Calculated properties

Calculations on CH<sub>3</sub>CHO on Al/Co-terminated CoAl(110) with rev-vdW-DF2 yield a d(C_ads–Co_surf), shortest of 2.03 Å, a d(H_ads–Co_surf), shortest of 1.60 Å, a d(O_ads–Al_surf), shortest of 1.91 Å, a d(O_ads–Co_surf), shortest of 2.02 Å, a longest carbon-hydrogen bond length in the adsorbate of 1.26 Å and a C-C bond length of the adsorbed species of 1.52 Å.